Pb₄Se₇Sn₃ in #166, R-3m configuration, 29% heteroatomic pairs by DFT (PBE) (remark: doubtful: it includes the strain energy of another functional's geometry) -> configurational energy relative to the ordered R-3m structure containing 43% unlike pairs -0.541 meV/atom